Calculated properties

According to B2GP-PLYP-D3(BJ)//ωB97X-D3(BJ), the gas-phase dissociative ionization e⁻ + OPh → Ph + O⁺ + 2 e⁻ (parent molecule: phenoxyl radical) (remark: not checked against measurements; spin-contaminated) has an Eth (thermochemical, 0 K) of 18.85 eV.

According to PBE0-D3(BJ)//ωB97X-D3(BJ), the gas-phase ion-pair formation e⁻ + AlMe(OH) → Al(OH)⁺ + CH3⁻ + e⁻ (remark: not checked against measurements) has an Eth (thermochemical, 0 K) of 10.48 eV.

According to B2GP-PLYP-D3(BJ)//ωB97X-D3(BJ), the electron-induced dipolar dissociation of gaseous SnFI3 into I⁻ and SnFI2⁺ (remark: not checked against measurements) has an Eth (thermochemical, 0 K) of 7.58 eV.

According to PBE0-D3(BJ)//ωB97X-D3(BJ), the gas-phase dissociative electron attachment e⁻ + Ta(vinyl)Cl4 → Ta(vinyl)Cl3 + Cl⁻ (remark: not checked against measurements) has an Eth (thermochemical, 0 K) of 0.21 eV.

At the r2SCAN-D4//ωB97X-D3(BJ) level, the gas-phase dissociative electron attachment e⁻ + Hf(NMe2)(OH)3 → Hf(OH)3 + NMe2⁻ (remark: not checked against measurements) shows an Eth (thermochemical, 0 K) of 3.33 eV.

According to ωB97M-V//ωB97X-D3(BJ), the ionizing collision of an electron with a free HfF2Cl2 molecule producing HfF2Cl + Cl⁺ + 2e (remark: not checked against measurements) has an Eth (thermochemical, 0 K) of 18.28 eV.

At the PBE0-D3(BJ)//ωB97X-D3(BJ) level, the gas-phase ion-pair formation e⁻ + SiFCl2 → SiFCl⁺ + Cl⁻ + e⁻ (remark: not checked against measurements) shows an Eth (thermochemical, 0 K) of 9.35 eV.

According to ωB97M-V//ωB97X-D3(BJ), the gas-phase ion-pair formation e⁻ + MeCH=NH → CH3CHN⁺ (rearranged) + H⁻ + e⁻ (parent molecule: ethanimine) (remark: not checked against measurements) has an Eth (thermochemical, 0 K) of 9.44 eV.

At the B2GP-PLYP-D3(BJ)//ωB97X-D3(BJ) level, the gas-phase dissociative ionization e⁻ + W(SiMe3)F5 → WF5 + SiMe3⁺ + 2 e⁻ (remark: not checked against measurements) shows an Eth (thermochemical, 0 K) of 8.22 eV.

At the PBE0-D3(BJ)//ωB97X-D3(BJ) level, the gas-phase dissociative electron attachment e⁻ + SiF2(OMe) → SiF(OMe) + F⁻ (remark: not checked against measurements) shows an Eth (thermochemical, 0 K) of 1.27 eV.

According to r2SCAN-D4//ωB97X-D3(BJ), the gas-phase electron-impact dissociative ionization InO + e⁻ → O⁺ + In + 2e⁻ (remark: not checked against measurements) has an Eth (thermochemical, 0 K) of 17.17 eV.

At the B2GP-PLYP-D3(BJ)//ωB97X-D3(BJ) level, electron-attachment-induced NH2 loss from gas-phase Al(NH2)3 giving Al(NH2)2⁻ (remark: not checked against measurements) shows an Eth (thermochemical, 0 K) of 3.60 eV.

According to B2GP-PLYP-D3(BJ)//ωB97X-D3(BJ), the gas-phase ion-pair formation e⁻ + ZrCl3(OEt) → ZrCl3⁻ + OEt⁺ (rearranged) + e⁻ (remark: not checked against measurements; a ground state's spin is unsure; spin-contaminated) has an Eth (thermochemical, 0 K) of 10.12 eV.

At the ωB97M-V//ωB97X-D3(BJ) level, the polar dissociation of an isolated MoF4(OH) molecule to MoF4⁺ and OH⁻ by electron impact (remark: not checked against measurements) shows an Eth (thermochemical, 0 K) of 11.13 eV.

At the r2SCAN-D4//ωB97X-D3(BJ) level, the gas-phase dissociative electron attachment e⁻ + Ru(CO)2(CNMe) → Ru(CO)2 + CNMe⁻ (as loosely held pieces) (CNMe: methyl isocyanide) (remark: not checked against measurements) shows an Eth (thermochemical, 0 K) of 2.11 eV.

According to CCSD(T)//ωB97X-D3(BJ), the reaction Os(OH)4(g) + e⁻ → Os(OH)3⁺(g) + OH(g) + 2e⁻ (remark: not checked against measurements; a ground state's spin is unsure) has an Eth (thermochemical, 0 K) of 11.11 eV.